CoCu [No. 59] was studied in EAM (force field), where its G_VRH equals 60.69 GPa, its Young's modulus E in the Hill approximation equals 158.4 GPa, its ν (Hill average) equals 0.305, its speed of sound (longitudinal, polycrystalline) equals 4.939 km s⁻¹, its transverse wave speed cT in a polycrystalline solid equals 2.616 km s⁻¹ and its Debye temperature ΘD from the average sound velocity equals 386.0 K.